An O atom (bonded to 1 In, 1 Ga and 2 Zn; 3.29 Å from the defect) at an O vacancy holding one H (charge +1; as H on metal; the missing O was bonded to 1 In, 2 Ga and 1 Zn; nearest metals Ga at 1.9 Å, Ga at 2.2 Å, In at 2.3 Å, Zn at 2.5 Å and Ga at 3.0 Å) in amorphous InGaZnO4 of low density (4.75 g/cm³) was studied in r²SCAN (remark: such values missed their lab check; a learned potential made the glass), where its ¹⁷O quadrupole coupling C_Q (eQV_zz/h) equals 2.49 MHz and its EFG tensor asymmetry equals 0.62.